Calculated properties

PBE run on θ-tantalum nitride finished: density of states within about 0.2 eV of the Fermi energy = 0.035 states/eV per atom
PBE run on In2Li3 in R-3m finished: density of states within about 0.2 eV of the Fermi energy = 0.217 states/eV per atom
SCAN run on Bi2Cs in Fd-3m (remark: doubtful) finished: density of states within about 0.2 eV of the Fermi energy = 0.311 states/eV per atom
PBE run on hexagonal niobium diboride, uniaxial strain ∥ [11-20]: -1% finished: density of states within about 0.2 eV of the Fermi energy = 0.339 states/eV per atom, Fermi-surface average of v_F = 8.333 10⁵ m/s
PW91 run on HfTi2C2N in I4mm finished: density of states within about 0.2 eV of the Fermi energy = 0.261 states/eV per atom
LDA run on niobium arsenide in P63/mmc finished: density of states within about 0.2 eV of the Fermi energy = 0.489 states/eV per atom, Fermi-surface average of v_F = 2.621 10⁵ m/s
LDA run on ordered Ti0.5Hf0.5C in P4/mmm finished: density of states within about 0.2 eV of the Fermi energy = 0.150 states/eV per atom, Fermi-surface average of v_F = 5.273 10⁵ m/s
vdW-DF2 run on TiSb2 in I4/mcm, +1% biaxial strain in the (001) plane (remark: doubtful) finished: density of states within about 0.2 eV of the Fermi energy = 0.383 states/eV per atom
r2SCAN run on CdSc in Pm-3m, lattice fixed to that of AgCd finished: density of states within about 0.2 eV of the Fermi energy = 0.865 states/eV per atom, Fermi-surface average of v_F = 3.843 10⁵ m/s, ħω_p (directional average) = 4.598 eV, ρ × λ (directional average) = 10.69 10⁻¹⁶ Ω m²
PBEsol run on AlAuSc in P63mc finished: density of states within about 0.2 eV of the Fermi energy = 0.570 states/eV per atom, Hill shear modulus = 56.63 GPa, Hill-averaged Young's modulus = 144.1 GPa, single-crystal elastic constant C11 = 235.9 GPa, single-crystal elastic constant C12 = 93.39 GPa, single-crystal elastic constant C13 = 66.84 GPa
PBEsol run on A15 IrNb3 finished: density of states within about 0.2 eV of the Fermi energy = 0.672 states/eV per atom, Hill shear modulus = 109.0 GPa, Hill-averaged Young's modulus = 284.2 GPa, single-crystal elastic constant C11 = 454.3 GPa, single-crystal elastic constant C12 = 134.6 GPa, single-crystal elastic constant C44 = 84.02 GPa
PBE run on D022 tantalum trialuminide, under 3 GPa pressure finished: density of states within about 0.2 eV of the Fermi energy = 0.157 states/eV per atom, Fermi-surface average of v_F = 3.514 10⁵ m/s
WC run on AlCu2Ni in F-43m finished: density of states within about 0.2 eV of the Fermi energy = 0.392 states/eV per atom, Fermi-surface average of v_F = 8.272 10⁵ m/s
optB88-vdW run on L12 In3Sc finished: density of states within about 0.2 eV of the Fermi energy = 0.490 states/eV per atom
PBEsol run on B2 cobalt aluminide finished: density of states within about 0.2 eV of the Fermi energy = 0.425 states/eV per atom, Fermi-surface average of v_F = 3.251 10⁵ m/s, ħω_p (directional average) = 4.015 eV, ρ × λ (directional average) = 17.15 10⁻¹⁶ Ω m²
r2SCAN run on face-centered tetragonal indium, +3% [001]/[100] shear strain finished: density of states within about 0.2 eV of the Fermi energy = 0.425 states/eV per atom, Fermi-surface average of v_F = 15.62 10⁵ m/s, elastic strain energy = 0.462 meV/atom, shear stress = 0.220 GPa
PBE run on VTiC2 in P4/mmm finished: density of states within about 0.2 eV of the Fermi energy = 0.415 states/eV per atom, Fermi-surface average of v_F = 4.423 10⁵ m/s
LDA run on CdY in Pm-3m finished: density of states within about 0.2 eV of the Fermi energy = 1.213 states/eV per atom, Fermi-surface average of v_F = 2.807 10⁵ m/s
PBE run on TiRhIrAl in P4mm, on the lattice of TiRhCoAl finished: density of states within about 0.2 eV of the Fermi energy = 0.812 states/eV per atom, Fermi-surface average of v_F = 2.972 10⁵ m/s
LDA run on MoP in P-6m2 finished: density of states within about 0.2 eV of the Fermi energy = 0.378 states/eV per atom, Fermi-surface average of v_F = 6.369 10⁵ m/s, ħω_p (directional average) = 5.606 eV, free-carrier plasma energy in the ab plane = 5.308 eV, Drude plasma energy ħω_p along the c axis = 6.160 eV, ρ × λ (directional average) = 10.97 10⁻¹⁶ Ω m²
LAK run on Pd2CaAs2 in I4/mmm finished: density of states within about 0.2 eV of the Fermi energy = 0.356 states/eV per atom
r2SCAN run on B19 PtMo, biaxially strained by +2.25% in the (010) plane finished: density of states within about 0.2 eV of the Fermi energy = 0.617 states/eV per atom, Fermi-surface average of v_F = 4.393 10⁵ m/s, ħω_p (directional average) = 5.292 eV, ρ × λ (directional average) = 10.13 10⁻¹⁶ Ω m², elastic strain energy = 29.04 meV/atom, average of the two in-plane principal stresses (tension taken as positive) = 13.21 GPa
AM05 run on CaGe2 in R-3m, on the lattice of CaSi2 finished: density of states within about 0.2 eV of the Fermi energy = 0.221 states/eV per atom, Fermi-surface average of v_F = 4.515 10⁵ m/s
PBEsol run on titanium arsenide in P63/mmc, lattice fixed to that of TiS finished: density of states within about 0.2 eV of the Fermi energy = 1.020 states/eV per atom, Fermi-surface average of v_F = 3.180 10⁵ m/s
PBE run on IrRu3 in P-6m2 finished: density of states within about 0.2 eV of the Fermi energy = 0.754 states/eV per atom, Fermi-surface average of v_F = 6.156 10⁵ m/s
PBEsol run on TiW2 in P-3m1 finished: density of states within about 0.2 eV of the Fermi energy = 1.043 states/eV per atom, Fermi-surface average of v_F = 3.796 10⁵ m/s, Hill shear modulus = 87.57 GPa, Hill-averaged Young's modulus = 234.6 GPa, single-crystal elastic constant C11 = 354.5 GPa, single-crystal elastic constant C12 = 191.6 GPa
PBE run on γ-titanium aluminide in P4/mmm finished: density of states within about 0.2 eV of the Fermi energy = 0.896 states/eV per atom, Fermi-surface average of v_F = 3.702 10⁵ m/s
LDA run on PtGa3 in Pm-3n finished: density of states within about 0.2 eV of the Fermi energy = 0.380 states/eV per atom
PBEsol run on SnCu2Pd in P-6m2 finished: density of states within about 0.2 eV of the Fermi energy = 0.457 states/eV per atom, Fermi-surface average of v_F = 7.515 10⁵ m/s, ħω_p (directional average) = 7.353 eV, free-carrier plasma energy in the ab plane = 7.391 eV, Drude plasma energy ħω_p along the c axis = 7.278 eV, ρ × λ (directional average) = 8.153 10⁻¹⁶ Ω m²
PBE+SOC run on D022 vanadium trialuminide finished: density of states within about 0.2 eV of the Fermi energy = 0.198 states/eV per atom, Fermi-surface average of v_F = 2.141 10⁵ m/s
LDA+SOC run on shandite-type Sn2Ni3S2 in R-3m, uniaxial strain ∥ [0001]: -1.2% finished: density of states within about 0.2 eV of the Fermi energy = 0.484 states/eV per atom
optB86b-vdW run on NbTaMoC3 in I4mm finished: density of states within about 0.2 eV of the Fermi energy = 0.387 states/eV per atom